r²SCAN predicts that cubic Al₅Sc₃O₁₂ [Ia-3d] has a density of 3.86 g/cm³, an energy above competing phases of 27 meV/atom and a cohesive energy of 6.69 eV/atom. r2SCAN+rVV10 predicts that monoclinic Rb₂AsS₃ [C2/m] has a density of 2.83 g/cm³, an energy above competing phases of 48 meV/atom and a cohesive energy of 3.25 eV/atom. r²SCAN gives hexagonal NbLaGe₃ [P6₃/mmc] a density of 7.18 g/cm³, an energy above competing phases of -28 meV/atom, a cohesive energy of 5.07 eV/atom and a states at Fermi level of 0.52 per eV per atom. r²SCAN predicts that cubic RuMg₆O₈ [Fm-3m] has a density of 4.13 g/cm³, an energy above competing phases of 38 meV/atom and a cohesive energy of 5.20 eV/atom. r²SCAN predicts that rhombohedral LuBiB₂O₆ [R-3] has a density of 6.88 g/cm³, an energy above competing phases of 11 meV/atom and a cohesive energy of 6.25 eV/atom. r²SCAN predicts that cubic Os₂Y₂Sr₃BaO₁₂ [Pn-3] has a density of 6.80 g/cm³, an energy above competing phases of 9 meV/atom and a cohesive energy of 6.05 eV/atom. r2SCAN+rVV10 gives vacancy-ordered double perovskite cesium hexachlorotellurate [Fm-3m] a density of 3.61 g/cm³, an energy above competing phases of -107 meV/atom and a cohesive energy of 2.94 eV/atom. Experiment gives it a density of 3.51 g/cm³ (cubic). r²SCAN gives cubic Nb₃TiN₄ [Pm-3m] a density of 7.60 g/cm³, an energy above competing phases of 178 meV/atom, a cohesive energy of 6.70 eV/atom and a states at Fermi level of 0.46 per eV per atom.